SiO2 (silicon dioxide) (space group C2/m, No. 12), gap: HSE06, wavelength: 589, thickness: 500 by r²SCAN with independent particles and HSE06's gap => polarization anisotropy of the absorption onset 0.42 eV, optical absorption coefficient α at 589 nm 0.00 per μm, maximum theoretical power conversion efficiency (PCE) of a solar absorber layer 500 nm thick 0.0 %, high-frequency dielectric constant ε_∞ in the independent-particle approximation 2.40, constringence 102.8; vs expt.: SiO2 (amorphous): electronic permittivity = 2.15 (high-frequency dielectric constant)